PET-OMAD-S (machine-learned potential) predicts that TiSi2O6 (C222) (at 5 GPa) has a volume of 15.0 Å³/atom.